* AgAl$_{3}$ (11$\bar{2}$0) [P$\bar{6}$m2], d$_{slab}$ = 13.0 Å: LDA (remark: doubtful) electronic DOS in a window of about ±0.2 eV centered on the Fermi energy 0.470 states/eV per atom
* ScAgCdAl [F-43m], (110) surface, 9.4 Å film: PBEsol electronic DOS in a window of about ±0.2 eV centered on the Fermi energy 0.512 states/eV per atom
* CuSe [P4/nmm], free-standing 2D crystal, 2 ML: PBEsol+D3(BJ)+SOC electronic DOS in a window of about ±0.2 eV centered on the Fermi energy 0.721 states/eV per atom
* PtNiAl$_{2}$ (100) [I4/mmm], d$_{slab}$ = 4.1 Å: PBEsol electronic DOS in a window of about ±0.2 eV centered on the Fermi energy 0.575 states/eV per atom
* NbRuAl2 [I-4m2]: PBE electronic DOS in a window of about ±0.2 eV centered on the Fermi energy 0.531 states/eV per atom, mean carrier speed at the Fermi energy 3.732 10⁵ m/s
* BaCr$_{2}$As$_{2}$ (101) [I4/mmm], d$_{slab}$ = 11.4 Å: r2SCAN (remark: not the ground state) electronic DOS in a window of about ±0.2 eV centered on the Fermi energy 0.559 states/eV per atom, spin polarization ratio near the Fermi energy 2.86 %, maximum local spin moment 3.267 μ_B
* Ag, (111)-oriented film, thickness ≈ 12 Å: revPBE electronic DOS in a window of about ±0.2 eV centered on the Fermi energy 0.275 states/eV per atom
* Hf$_{2}$TiC$_{3}$ (110) [I4/mmm], d$_{slab}$ = 9.1 Å: PBEsol electronic DOS in a window of about ±0.2 eV centered on the Fermi energy 0.172 states/eV per atom